When cubic Pd2MgAs (Fm-3m) is calculated with PET-OMAD-S (machine-learned potential), the Voigt–Reuss–Hill shear modulus is 16.26 GPa, the E_VRH is 46.69 GPa, the C11 is 124.1 GPa, the C12 is 120.9 GPa, the C44 is 46.70 GPa and the Poisson's ratio from the Hill-averaged bulk and shear moduli is 0.436. When Hg2CuTi-type CoTi2Si is calculated with DFT-PBEsol, the enthalpy of formation is -0.41 eV per atom.